Calculated properties

formula  symmetry  method  largest atom-resolved magnetic moment [μB]  magnetisation μ0M [T]  modulus of the electron spin polarization P(EF) [%]  ferromagnetic stabilization energy relative to the lowest competing magnetic order [meV per magnetic atom]
AuMnSi₂  No. 129  r²SCAN  1.41  0.02  7  -14